Boltzmann equation in PET-MAD, on a structure that the potential relaxed and DFT didn't gives tetragonal SrLaNiRhC4 (P4_1, no. 76) (temperature: 300) a share of the lattice thermal conductivity that is tunnelling between modes at 300 K by the Boltzmann equation in a learned potential of 3.04 %, a share of the heat-carrying phonons' scattering that is by four-phonon collisions at 300 K by the Boltzmann equation in a learned potential of 5.0 %, a free path beyond which half of the heat is carried at 300 K by the Boltzmann equation in a learned potential of 57.9 nm, a lattice thermal conductivity along a at 300 K by the Boltzmann equation in a learned potential of 6.18 W/(m K), a lattice thermal conductivity along b at 300 K by the Boltzmann equation in a learned potential of 6.18 W/(m K) and a lattice thermal conductivity along c at 300 K by the Boltzmann equation in a learned potential of 6.36 W/(m K).
r²SCAN predicts that tetragonal Pd3CuZn5 (I4mm, no. 107) has a magnetic moment of 0.00 μB per atom.
r2SCAN+U predicts that CsCuVO4 (Pna21) has a volume of 18.0 Å³ per atom.
GGA-PBEsol predicts that Sc2CrC3 (P63/mmc) has a density of 4.51 g/cm³, an energy above competing phases of 57 meV/atom and a states at Fermi level of 0.31 per eV per atom.
r2SCAN+rVV10 predicts that orthorhombic SrTb2S4 (Pnma, no. 62) (remark: 4f moments left out) has a magnetic moment of 0.00 μB per atom.
r²SCAN predicts that tetragonal SmNiBC (P4/nmm, no. 129) has a volume of 12.7 Å³ per atom.
r²SCAN predicts that the (110) surface of Si2BP (I-42d) has a surface energy of 1.90 J/m².
r2SCAN+rVV10 gives Zr2TiS3Cl3 (P-1) a formation energy of -1.94 eV per atom.
r²SCAN predicts that orthorhombic CaAlB3O7 (Cmme, no. 67) has a lattice thermal conductivity along a at 300 K by the Boltzmann equation in r2SCAN of 8.86 W/(m K), a lattice thermal conductivity along b at 300 K by the Boltzmann equation in r2SCAN of 10.96 W/(m K), a lattice thermal conductivity along c at 300 K by the Boltzmann equation in r2SCAN of 10.46 W/(m K), a free path beyond which half of the heat is carried at 300 K by the Boltzmann equation in r2SCAN of 21.7 nm, a mean lattice thermal conductivity with one isotope of each element at 300 K by the Boltzmann equation in r2SCAN of 10.24 W/(m K) and a share of the heat-carrying phonons' scattering that is by four-phonon collisions at 300 K by the Boltzmann equation in r2SCAN of 11.1 %.
r²SCAN gives hexagonal TiMo2ZnC2 (P6_3/mmc, no. 194) a volume of 12.0 Å³ per atom.
HSE gives Mg2Zn5Al2(Br2Cl)2(OH)14F4 (P-1) a theoretical least direct gap of 3.42 eV and a theoretical band gap with spin-orbit coupling of 3.15 eV.
r²SCAN predicts that tetragonal Sr2RhPd3Ge4 (P-4m2, no. 115) has a magnetic moment of 0.00 μB per atom.